At the r2SCAN+D3(BJ) level, monoclinic AgCuGe4P6 (Cm) shows a calculated band gap of 0.00 eV. According to MS0, trigonal LaMgNi2P2 (P-3m1) (-1.5% biaxial strain in the (11-20) plane) has a calculated band gap of 0.00 eV. At the r2SCAN-L level, cubic NiRhZnZr (F-43m) shows a calculated band gap of 0.00 eV. According to TM, orthorhombic CaGaPt2Sr (Imm2) (-0.5% biaxial strain in the (010) plane) has a calculated band gap of 0.00 eV. According to HSE06 hybrid DFT, orthorhombic C2HfLuSc (Imm2) has a calculated band gap of 0.00 eV. At the HSE06 hybrid DFT level, orthorhombic B4HfNi4Zr (Cmmm) (+3.6% shear strain between [001] and [010]) shows a calculated band gap of 0.00 eV. At the HSE12s level, tetragonal Al4Nb3Ti3W2 (I4/mmm) shows a calculated band gap of 0.00 eV. According to HSE06 hybrid DFT, monoclinic Ba2In3Zn (Cm) (on the lattice of Ba2MgIn3) has a calculated band gap of 0.00 eV. According to r2SCAN meta-GGA, rhombohedral C2TaZr (R3m) has a calculated band gap of 0.00 eV. At the HSE06 hybrid DFT level, hexagonal HSY (P63/mmc) (-1% biaxial strain in the (11-20) plane) shows a calculated band gap of 2.79 eV. According to HSE06 hybrid DFT, tetragonal FH3K4 (I4/mmm) has a calculated band gap of 4.79 eV. At the GLLB-SC level, cubic Cl2Sr shows a calculated band gap of 9.30 eV. Experiment gives it a band gap of 7.5 eV. At the vdW-DF3-opt2 level, trigonal LiScSe2 (P-3m1) shows a calculated band gap of 0.94 eV. At the HSE06 hybrid DFT level, trigonal Bi2Cd2Mg (P-3m1) shows a calculated band gap of 0.00 eV. According to HSE06 hybrid DFT, ScNi2B2 (C2/c) (on the lattice of YNi2B2) has a calculated band gap of 0.00 eV. According to GW (G₀W₀@r2SCAN), trigonal CHf2N4 (P-3m1) has a calculated band gap of 3.58 eV. According to HSEsol, monoclinic K2SSbScTe3 (Pm) (+2.4% uniaxial strain along [001], other dimensions held) has a calculated band gap of 1.88 eV. According to HSE03, YMg2Si2 (C2/m) has a calculated band gap of 0.00 eV. According to vdW-DF3-opt1, tetragonal GaN (P42/mnm) has a calculated band gap of 1.79 eV. Measurements on GaN (P63mc) find a band gap of 3.4 eV (bulk). According to SCAN, Sn2As2Te5 (P-3m1) (-1% biaxial strain in the (0001) plane) has a calculated band gap of 0.16 eV. At the DD-r2SCANH level, rhombohedral ordered Mg0.6Zn0.4Se (R-3m) shows a calculated band gap of 1.81 eV. At the HSE06 hybrid DFT level, orthorhombic Pb4S3Se2Sr (Immm) shows a calculated band gap of 1.43 eV. At the HSE06 hybrid DFT level, SrCaCd2Sn2 (P3m1) shows a calculated band gap of 0.00 eV. According to HLE16, Rb3YCl6 (R-3) has a calculated band gap of 5.72 eV. At the r2SCAN+D3(BJ) level, monoclinic Al2SSeTe (Cc) shows a calculated band gap of 3.03 eV. At the HISS level, monoclinic AsGe5W3 (C2) (on the lattice of Ta3Ge5As) shows a calculated band gap of 0.00 eV. At the r2SCAN meta-GGA level, α-NaS shows a calculated band gap of 1.23 eV. At the PBEsol+SOC level, NaRhS2 (P-3m1) shows a calculated band gap of 0.81 eV. According to DD-RSH-CAM, Ba4SiGeS4Se4 (Pm) has a calculated band gap of 3.89 eV. At the HSE06 hybrid DFT level, tetragonal Hf2Mg2Zr (I4/mmm) shows a calculated band gap of 0.00 eV. According to HSE06 hybrid DFT, hexagonal H6HfK2 (P-62m) (+1.5% biaxial strain in the (0001) plane, other dimensions held) has a calculated band gap of 4.91 eV. According to PBEsol+SOC, orthorhombic Sc2Se2Te (Immm) (at 4 GPa) (remark: doubtful: the gap is so narrow that the bands may be crossed or inverted) has a calculated band gap of 0.06 eV.